DFT results

Within HSE06, substitutional niobium (Nb_Hf) near the interface in an amorphous HfO2-on-SiO2 stack, both layers amorphous (a-HfO2 side, 0.2 Å from interface 2, site with 7 O nearest neighbors) (remark: one site in one model; not converged with the cell's size; this method missed its lab check) is found to have a transition level above valence band of amorphous HfO2 (0/-1) of 4.10 eV, a transition level below conduction band of amorphous HfO2 (0/-1) of 1.45 eV, a transition level above valence band of amorphous SiO2 (0/-1) of 4.57 eV and a transition level below conduction band of amorphous SiO2 (0/-1) of 2.90 eV.